Computed values

SiMe3Cl adsorbed on bare anatase TiO2(001), adsorbed as the whole molecule, 0.78 per square nanometre by r²SCAN+rVV10 (remark: the real surface's reconstruction is left out; the surface is metastable, as it has a lower form; at best metastable, as a reacted form is lower in r2SCAN+rVV10) → closest bonding distance of adsorbate Cl to surface Ti 2.67 Å, maximum change in Si–Cl bond length upon adsorption 0.058 Å